Computed values

YTiRuO6 (P312) by DFT-HSE06 → theoretical band gap 2.70 eV
Al2CS (I-42d) by DFT-HSE06 → theoretical min. direct gap 2.52 eV